At the PBEsol level, InCuAl₂O₄ (P6̄m2, No. 187) (remark: doubtful: the gap is so narrow that the bands may be crossed or inverted) shows a theoretical direct gap Eg,dir of 0.045 eV.

At the evGW0@r²SCAN level, Sc3IrO6 (R-3) shows a theoretical direct gap Eg,dir of 4.214 eV.

According to DD-r²SCANH, C10H6Cl2N2S2 (P-1) (at 1 GPa) has a theoretical direct gap Eg,dir of 4.540 eV.

According to r²SCAN, Ca₂ZrO₄ (I4/mmm, No. 139) (in the Ca₂MoO₄ lattice) has a theoretical direct gap Eg,dir of 4.279 eV.

At the HSE06+D3 level, C₂H₄S₂ (Pna2₁, No. 33) (external pressure of 1.5 GPa) shows a theoretical direct gap Eg,dir of 3.174 eV.

When GeSe2 (P21/c) is measured, the band gap is 2.5 eV (crystalline). According to r²SCANh, germanium diselenide (I4̄2d, No. 122) has a theoretical direct gap Eg,dir of 2.817 eV.

According to r²SCAN, AuAlSiSe4 (I-4) has a theoretical direct gap Eg,dir of 2.006 eV.

At the SG4 level, LiTaF6 (P42/mcm) shows a theoretical direct gap Eg,dir of 5.855 eV.

At the PBEsol level, Ag₂ZnBr₂I₂ (P1, No. 1) shows a theoretical direct gap Eg,dir of 1.829 eV.

According to DD-RSH-CAM, 2H-YCuO2 (P63/mmc) (-1.2% biaxial strain in the (10-10) plane) has a theoretical direct gap Eg,dir of 4.899 eV.

According to HSE06, Li2HgSnS2Te2 (C2) (+3.6% shear strain between [010] and [001]) has a theoretical direct gap Eg,dir of 1.878 eV, a strain energy of 2.324 meV/atom and a shear component of the stress tensor of 0.743 GPa.

At the GW (G₀W₀@HSE06) level, Li₂AuTaSe₂S₂ (Fmm2, No. 42) shows a theoretical direct gap Eg,dir of 2.334 eV.

At the HSE06 level, PbTi2SnO6 (Amm2) (-1.5% uniaxial strain along [100], other dimensions held) shows a theoretical direct gap Eg,dir of 2.574 eV, a strain energy of 2.313 meV/atom and a uniaxial stress (tension positive) of -2.992 GPa.

According to B3PW91, HfZrN₂O (I4mm, No. 107) (in the HfTiN₂O lattice) has a theoretical direct gap Eg,dir of 3.471 eV.

At the HSE06+D3(BJ) level, ScOBr (C2/m) (on the lattice of ScOI) shows a theoretical direct gap Eg,dir of 4.700 eV and a harmonic average of the effective mass of holes over crystal directions of 1.265 m₀.

According to vdW-DF, SiGe4C3 (I-42m) has a theoretical direct gap Eg,dir of 0.510 eV.